First-principles data

DFT-LDA predicts that InGeTe3 (R-3) (-3% biaxial strain in the (0001) plane) has a theoretical smallest valence-to-conduction band gap at the same k-point of 0.362 eV.
r2SCAN meta-GGA predicts that InBa2P2 (Cmc2_1, #36) ((001) biaxial strain, ε = +1.5%) has a volume of 32.9 Å^3/atom.
PET-MAD-S 1.6 (machine-learned potential) gives In4Al2N3As3 (P3m1) an enthalpy of formation of -0.20 eV atom⁻¹.
In the lab, Ag2ZnSiS4 (Pc) shows a density of 4.366 g/cm³ (monoclinic, calculated from X-ray cell). HSE06 hybrid DFT gives Ag2ZnSiS4 (Pc) a length of lattice vector a of 6.438 Å, a unit-cell edge length b of 6.599 Å, a c-axis length of 10.20 Å, a crystallographic density Dx of 4.303 g/cm^3, an average nearest-neighbor distance of 2.261 Å and an angle β between the conventional lattice vectors a and c of 128.8 °.